Computed values

BiTe in P-3m1
functional: rev-vdW-DF2
theoretical electronic gap between occupied and empty levels: 0.000 eV

(100) Ga3AsSb2 surface in I-4m2, #119, 8.5 Å slab
functional: PBEsol+D3(BJ)
conduction band minimum below the vacuum level: 3.99 eV

TiSn3S4Se4 in C2/m, #12
functional: r2SCAN
ρ: 4.761 g/cc
average nearest-neighbor distance ⟨d_NN⟩: 2.561 angstrom
lattice parameter along the a axis: 12.61 angstrom
lattice parameter b: 7.693 angstrom
length of lattice vector c: 7.322 angstrom
angle β between the conventional lattice vectors a and c: 123.6 deg

AlGa3N4 in Cm, (010) surface, 8.0 Å film
functional: PBE
conduction band minimum below the vacuum level: 3.92 eV

Rb2SbCl6 in Fm-3m, #225, point defect V_Cl^{×}, 36-atom cell, chemical potentials of the pure elements
functional: r2SCAN
energy of formation: 1.02 eV

magnesium metastannate, slab model of the (0001) surface, approximately 10 Å thick, with Zn on the outermost Mg sites
functional: HSEsol
theoretical band gap E_g: 4.07 eV

ruthenium, slab model of the (111) surface, approximately 11 Å thick, with Rh on the outermost Ru sites
functional: PBEsol
DOS within ~0.2 eV of E_F: 1.317 states/eV per atom

A15 Nb3Au, point defect Cu_Au, 1 in every 8 substituted
functional: AM05
remark: doubtful: it includes the strain energy of another functional's geometry
energy of substitution: 0.76 eV